{"compound": "InGaZnO4 (amorphous, low density, 5.53 g/cm³)", "system": "O atom (bonded to 2 In and 1 Zn; 3.08 Å from the defect) at an O vacancy holding one H (charge +1; as H on metal; the missing O was bonded to 3 In and 1 Ga; nearest metals Ga at 1.9 Å, In at 2.2 Å, In at 2.4 Å, In at 2.6 Å and Zn at 3.3 Å)", "method": "DFT (r2SCAN)", "remark": "not checked against measurements; a learned potential made the glass; includes a lasting rearrangement of the glass; without the cell's charged background, about 0.2 eV higher per unit of positive charge; with the core hole its sign may differ", "initial-state O 1s binding-energy shift (relative to its element's mean in the defect-free film) [eV]": -0.27, "initial-state O 1s binding-energy shift (relative to the same atom without the defect) [eV]": 0.00}